Simulation summary

α-PbO2-type SnO2 [Pbcn], Lu-on-Sn substitution, substituted fraction x = 1/8
functional: r2SCAN
substitution energy: -2.63 eV